Computed values

## C12H17NO3 [P-1]
r²SCAN+rVV10 shifted to the HSE06 gap results
refractive index at long wavelengths: 1.66
electronic permittivity: 2.74
refractive index at 589 nm: 1.68
birefringence at long wavelengths: 0.224
birefringence at 589 nm: 0.250
Abbe number: 32

## ordered K0.5Na0.5MnCl3 [C2/c]
r²SCAN+U+rVV10 shifted to the HSE06 gap results
refractive index at long wavelengths: 1.62
electronic permittivity: 2.63
refractive index at 589 nm: 1.64
birefringence at long wavelengths: 0.016
birefringence at 589 nm: 0.018
Abbe number: 41

## manganese aluminum iodide MnAl2I8 [C2/m]
r²SCAN+U+rVV10 shifted to the HSE06 gap results
refractive index at long wavelengths: 2.04
electronic permittivity: 4.15
refractive index at 589 nm: 2.11
birefringence at long wavelengths: 0.074
birefringence at 589 nm: 0.088
Abbe number: 20

## SrCaZnBi2 [Cmc21]
r²SCAN+rVV10 shifted to the HSE06 gap results
refractive index at long wavelengths: 3.77
electronic permittivity: 14.2
refractive index at 589 nm: 4.59
birefringence at long wavelengths: 0.060
birefringence at 589 nm: 0.108
onset of direct absorption at 1 per μm: 0.45 eV

## NiCoGeO4 [P4122]
r²SCAN+U shifted to the HSE06 gap results
refractive index at long wavelengths: 1.97
electronic permittivity: 3.87
refractive index at 589 nm: 2.01
birefringence at long wavelengths: 0.000
birefringence at 589 nm: 0.001
Abbe number: 34

## K2Zr(IO3)6 [R-3]
r²SCAN shifted to the HSE06 gap results
refractive index at long wavelengths: 1.97
electronic permittivity: 3.88
refractive index at 589 nm: 2.02
birefringence at long wavelengths: 0.077
birefringence at 589 nm: 0.081
Abbe number: 26

## KTl2AgF8 [Pmmm]
r²SCAN shifted to the HSE06 gap results
refractive index at long wavelengths: 1.70
electronic permittivity: 2.89
refractive index at 589 nm: 1.77
birefringence at long wavelengths: 0.012
birefringence at 589 nm: 0.018
onset of direct absorption at 1 per μm: 2.17 eV

## LaTeCl [P4/nmm]
r²SCAN shifted to the HSE06 gap + spin-orbit coupling results
refractive index at long wavelengths: 2.74
electronic permittivity: 7.49
refractive index at 589 nm: 3.13
birefringence at long wavelengths: 0.176
birefringence at 589 nm: 0.340
onset of direct absorption at 1 per μm: 1.64 eV